{"compound": "GeC3O8", "space_group": "C2", "method": "AM05", "hole mass (harmonic mean over directions) [m_e]": 2.064}
{"compound": "Na2H3CO4F", "space_group": "P2_1/m", "system": "(010) biaxial strain, ε = +1%", "method": "r2SCAN", "remark": "doubtful", "hole mass (harmonic mean over directions) [m_e]": 6.091}
{"compound": "Sc2GaAlO6", "space_group": "R3", "method": "LDA", "remark": "doubtful", "hole mass (harmonic mean over directions) [m_e]": 1.944}
{"compound": "O2Ti", "space_group": "I4_1/amd", "system": "with the lattice vectors of HfO2", "method": "vdW-DF", "remark": "doubtful", "hole mass (harmonic mean over directions) [m_e]": 1.183, "observed": "unstrained O2Ti (anatase, I41/amd): hole mass 0.8 m_e (298 K)"}
{"compound": "As2Ge2Te5", "space_group": "P-3m1", "system": "(0001) biaxial strain, ε = -0.8%", "method": "rev-vdW-DF2", "remark": "doubtful: the gap is so narrow that the bands may be inverted", "hole mass (harmonic mean over directions) [m_e]": 0.116}
{"compound": "As2HgNa4", "space_group": "R-3m", "method": "PBEsol", "hole mass (harmonic mean over directions) [m_e]": 0.584, "shear modulus (Hill average) [GPa]": 10.68, "Young's modulus (Hill average) [GPa]": 27.58, "elastic constant C11 [GPa]": 42.57, "elastic constant C12 [GPa]": 10.27}
{"compound": "O6PbSnTi2", "space_group": "P4mm", "system": "(110) biaxial strain, ε = +0.75%", "method": "r2SCAN", "hole mass (harmonic mean over directions) [m_e]": 0.528, "energy relative to the unstrained cell [meV/atom]": 0.391, "mean in-plane stress, positive in tension [GPa]": 0.921}
{"compound": "GeMg4O8Si", "space_group": "P3m1", "method": "PBEsol", "hole mass (harmonic mean over directions) [m_e]": 3.561, "shear modulus (Hill average) [GPa]": 65.71, "Young's modulus (Hill average) [GPa]": 166.2, "elastic constant C11 [GPa]": 174.5, "elastic constant C12 [GPa]": 76.49}
{"compound": "GeN8Si5", "space_group": "I-4", "method": "PBEsol", "remark": "doubtful", "hole mass (harmonic mean over directions) [m_e]": 1.374}
{"compound": "Se5Te", "space_group": "C2", "system": "+1.5% biaxial strain in the (010) plane", "method": "PBE+D3(BJ)", "remark": "doubtful: the gap is so narrow that the bands may be inverted", "hole mass (harmonic mean over directions) [m_e]": 0.233}
{"compound": "AlInO3", "space_group": "R3", "system": "(0001) biaxial strain, ε = +0.75%", "method": "GLLB-SC", "remark": "doubtful", "hole mass (harmonic mean over directions) [m_e]": 2.777}
{"compound": "MoO6W", "space_group": "Cmm2", "system": "at a pressure of 9 GPa", "method": "PBE", "remark": "doubtful", "hole mass (harmonic mean over directions) [m_e]": 1.772}
{"compound": "CdZn2Se3", "space_group": "P3m1", "method": "PBE", "hole mass (harmonic mean over directions) [m_e]": 0.209, "shear modulus (Hill average) [GPa]": 21.36, "Young's modulus (Hill average) [GPa]": 56.22, "elastic constant C11 [GPa]": 82.39, "elastic constant C12 [GPa]": 35.01}
{"compound": "Mo3S8W", "space_group": "Imm2", "system": "(010) biaxial strain, ε = +1.2%", "method": "LDA", "hole mass (harmonic mean over directions) [m_e]": 0.617}
{"compound": "CdHgS5Zn3", "space_group": "R3m", "method": "PBEsol", "hole mass (harmonic mean over directions) [m_e]": 0.334}
{"compound": "MgO6Pb2Te", "space_group": "Fm-3m", "method": "PBEsol", "remark": "doubtful", "hole mass (harmonic mean over directions) [m_e]": 0.918}
{"compound": "Ruddlesden-Popper O4SnSr2", "space_group": "I4/mmm", "system": "(110) biaxial strain, ε = -1.6%", "method": "mBJ", "remark": "doubtful", "hole mass (harmonic mean over directions) [m_e]": 1.764}
{"compound": "In8TeSSe6", "space_group": "R3m", "system": "-3% biaxial strain in the (0001) plane", "method": "PBE+D3(BJ)", "hole mass (harmonic mean over directions) [m_e]": 0.241, "energy relative to the unstrained cell [meV/atom]": 13.25, "mean in-plane stress, positive in tension [GPa]": -2.488}
{"compound": "AlGaIn2O6", "space_group": "P-6m2", "method": "TPSS", "hole mass (harmonic mean over directions) [m_e]": 1.849}
{"compound": "HfSSe", "space_group": "R3m", "system": "uniaxial strain ε = +2% along [1-100]", "method": "PBE+D3(BJ)", "hole mass (harmonic mean over directions) [m_e]": 0.348}
{"compound": "GeSnTe2", "space_group": "Cm", "method": "PBEsol", "remark": "doubtful: the gap is so narrow that the bands may be inverted", "hole mass (harmonic mean over directions) [m_e]": 0.049}
{"compound": "AlBN2", "space_group": "P3m1", "system": "at 10 GPa", "method": "LDA", "hole mass (harmonic mean over directions) [m_e]": 0.955}
{"compound": "HfZr2SnO8", "space_group": "I-42m", "method": "PBEsol", "hole mass (harmonic mean over directions) [m_e]": 1.492}
{"compound": "Pb2ScNbO6", "space_group": "P4/mmm", "method": "vdW-DF-cx", "remark": "doubtful", "hole mass (harmonic mean over directions) [m_e]": 0.456}